{"compound": "W2NiRu", "space_group": "P4/mmm, #123", "method": "r²SCAN", "atomic volume [A^3/atom]": 14}
{"compound": "Sr4Ca6(O2)(PO4)6", "space_group": "P3", "method": "r²SCAN", "formation enthalpy [eV per atom]": -3.1}